## bare monoclinic HfO2(001), surface O atom (bonded to Hf, and to Si of the adsorbate; 0.8 Å above the adsorbate-free surface's top heavy atom) beside reacted Si2Cl6 (split into Cl4Si2 (on O) and 2 × Cl (on Hf)), coverage 0.95 per nm²
r2SCAN on r2SCAN+rVV10 geometries results
remark: the surface is metastable, as it has a lower form; other products may be lower
Bader atomic charge q(O) in the electronic ground state: -1.45 e
final-state Bader charge of O, including the core-hole charge: -0.85 e

## monoclinic ZrO2 [P21/c, No. 14], germanium-hafnium pair (Ge_Zr–Hf_Zr), in the q = -2 charge state
DFT (r2SCAN) results
atoms-in-molecules (AIM) charge of one oxygen atom 3.5 Å from the defect's center: -1.33 e
atoms-in-molecules (AIM) charge of one zirconium atom 3.7 Å from the defect's center: 2.65 e
atoms-in-molecules (AIM) charge of one oxygen atom 3.7 Å from the defect's center: -1.37 e
atoms-in-molecules (AIM) charge of one oxygen atom 3.8 Å from the defect's center: -1.31 e
atoms-in-molecules (AIM) charge of one zirconium atom 4.2 Å from the defect's center: 2.67 e
atoms-in-molecules (AIM) charge of one oxygen atom 4.2 Å from the defect's center: -1.32 e

## zircon-type ZrSiO4, lanthanum-vacancy pair (La_Zr–V_O), in the q = +1 charge state
DFT (r2SCAN) results
average Bader charge of 4 O atoms 3.3 Å from the defect center: -1.49 e
atoms-in-molecules (AIM) charge of one silicon atom 3.4 Å from the defect's center: 3.16 e
atoms-in-molecules (AIM) charge of one oxygen atom 3.5 Å from the defect's center: -1.53 e
atoms-in-molecules (AIM) charge of one oxygen atom 4.9 Å from the defect's center: -1.47 e
atoms-in-molecules (AIM) charge of one oxygen atom 5.1 Å from the defect's center: -1.61 e
atoms-in-molecules (AIM) charge of one silicon atom 6.2 Å from the defect's center: 3.19 e

## bare In0.5Ga0.5As(110), O atom (in O2; bonded to O, and to As of the surface) of reacted O3 (split into O2 (on As and Ga) and O (on As and Ga)), coverage 0.69 per nm²
r2SCAN on r2SCAN+rVV10 geometries results
remark: the alloy is an ordered stand-in; other products may be lower
Bader atomic charge q(O) in the electronic ground state: -0.60 e

## hexagonal La2O3 [P-3m1], Si on La's site next to Sr on La's site, charge -2
DFT (r2SCAN) results
atoms-in-molecules (AIM) charge of one oxygen atom 4.7 Å from the defect's center: -1.44 e
atoms-in-molecules (AIM) charge of one lanthanum atom 4.8 Å from the defect's center: 2.06 e
atoms-in-molecules (AIM) charge of one oxygen atom 4.8 Å from the defect's center: -1.40 e
atoms-in-molecules (AIM) charge of one lanthanum atom 4.9 Å from the defect's center: 2.08 e

## clean, dimerized Si0.5Ge0.5(100) with p(2x2) dimer buckling, O atom (bonded to 2 H, and to Si of the surface) of intact adsorbed H2O, adsorbed at an areal density of 0.82/nm²
r2SCAN on r2SCAN+rVV10 geometries results
remark: one random arrangement of the alloy
Bader atomic charge q(O) in the electronic ground state: -1.37 e
final-state Bader charge of O, including the core-hole charge: -0.93 e
Bader electrons gained by the adsorbate upon core-hole creation (overestimates the charge transfer): 0.38

## (101) surface of α-cristobalite SiO2 with a single-silanol density of 4.9 nm⁻², surface O atom (bonded to H and Si, and to Ru of the adsorbate; level with the adsorbate-free surface's top heavy atom) beside the adsorbed product of the step O-Ru(C5H5)* + HCOOH → O-Ru(O2CH)* + CpH (earlier: RuCp2 binds at O-H and loses Cp as CpH), adsorbed at an areal density of 0.61/nm²
r2SCAN on r2SCAN+rVV10 geometries results
remark: the product may have lower forms
Bader atomic charge q(O) in the electronic ground state: -1.41 e
final-state Bader charge of O, including the core-hole charge: -0.85 e

## beta-Ga2O3 [C2/m, No. 12], sulfur substituting for oxygen (S_O), charge +4, on the O site with 3 Ga at 1.84 to 1.94 Å, atom: O with 1 S at 1.58 Å and 1 Ga at 1.98 Å, 1.6 Å from the defect
DFT (r2SCAN) results
remark: metastable, as the same atoms form a lower defect
ground-state q_Bader(O): -1.28 e
Δq_Bader(O) relative to the pristine bulk: 0.02 e

## α-Al2O3 [R-3c, No. 167], fluorine-hafnium pair (F_O–Hf_Al), charge 0, atom: O with 2 Al at 1.77 to 1.79 Å and 1 Hf at 2.05 Å, 2.0 Å from the defect
DFT (r2SCAN) results
ground-state q_Bader(O): -1.56 e
Δq_Bader(O) relative to the pristine bulk: 0.11 e

## HfSiO4 [I41/amd], B on Si's site next to La on Hf's site, charge 0
DFT (r2SCAN) results
average Bader charge of 3 O atoms 3.1 Å from the defect center: -1.49 e
atoms-in-molecules (AIM) charge of one hafnium atom 3.9 Å from the defect's center: 2.73 e
atoms-in-molecules (AIM) charge of one oxygen atom 4.0 Å from the defect's center: -1.48 e
atoms-in-molecules (AIM) charge of one oxygen atom 4.2 Å from the defect's center: -1.49 e
atoms-in-molecules (AIM) charge of one oxygen atom 4.6 Å from the defect's center: -1.48 e
atoms-in-molecules (AIM) charge of one oxygen atom 4.8 Å from the defect's center: -1.49 e

## ordered Hf0.5Zr0.5O2 [Pc, No. 7], aluminum-lanthanum pair (Al_Hf–La_Zr), polar orthorhombic phase, Hf and Zr in alternate (001) planes, charge -2, atom: O with 1 Al at 1.82 Å, 1 Hf at 2.04 Å and 1 La at 2.43 Å, 1.8 Å from the defect
DFT (r2SCAN) results
ground-state q_Bader(O): -1.44 e
Δq_Bader(O) relative to the pristine bulk: -0.12 e

## pristine bixbyite-type In2O3(111), O atom (bonded to Mo, and to In of the surface) of intact adsorbed MoO2Cl2, adsorbed at an areal density of 0.56/nm²
r2SCAN on r2SCAN+rVV10 geometries results
remark: at best metastable, as a reacted form is lower; less sure, as electrons probably drifted into a level that the hole pulls down
final-state Bader charge of O, including the core-hole charge: -0.62 e
Bader electrons gained by the adsorbate upon core-hole creation (overestimates the charge transfer): 0.34

## cubic Sc2O3 [Ia-3, No. 206], fluorine-magnesium pair (F_O–Mg_Sc), defect charge 0, at the Sc position coordinated by 6 oxygen atoms at 2.12 Å
DFT (r2SCAN) results
average Bader charge of 2 O atoms 3.2 Å from the defect center: -1.38 e
average Bader charge of 2 O atoms 3.5 Å from the defect center: -1.38 e
average Bader charge of 2 Sc atoms 4.0 Å from the defect center: 2.07 e
atoms-in-molecules (AIM) charge of one oxygen atom 4.9 Å from the defect's center: -1.37 e

## cubic Y2O3, bismuth substituting for yttrium (Bi_Y), charge +2, on the Y site with 6 O at 2.28 Å, atom: O with 1 Bi at 2.14 Å and 3 Y at 2.32 to 2.42 Å, 2.1 Å from the defect
DFT (r2SCAN) results
ground-state q_Bader(O): -1.32 e
Δq_Bader(O) relative to the pristine bulk: 0.15 e

## an extra O atom in amorphous Ti35Al15N50, in one cell, at the most stable site, with nearby atoms Al 1.76, Ti 1.93, Al 2.00 Å away
DFT (r2SCAN) results
remark: a most stable site has a host atom moved to another place, and a lower one may have been missed; a learned potential made the glass
Bader atomic charge q(O): -1.54 e
rough estimate of the partial volume of oxygen: 8.9 Å3
difference in total cell moment, with added O minus host alone: -0.27 Bohr magnetons
largest displacement of any host atom (here N): 3.03 Å

## alpha-quartz GeO2 [P3121], F on O's site next to a vacancy of Ge, charge -1
DFT (r2SCAN) results
atoms-in-molecules (AIM) charge of one oxygen atom 3.7 Å from the defect's center: -1.30 e
atoms-in-molecules (AIM) charge of one oxygen atom 3.8 Å from the defect's center: -1.25 e
atoms-in-molecules (AIM) charge of one oxygen atom 4.0 Å from the defect's center: -1.27 e
atoms-in-molecules (AIM) charge of one germanium atom 4.3 Å from the defect's center: 2.50 e
atoms-in-molecules (AIM) charge of one oxygen atom 4.5 Å from the defect's center: -1.23 e
atoms-in-molecules (AIM) charge of one oxygen atom 4.6 Å from the defect's center: -1.26 e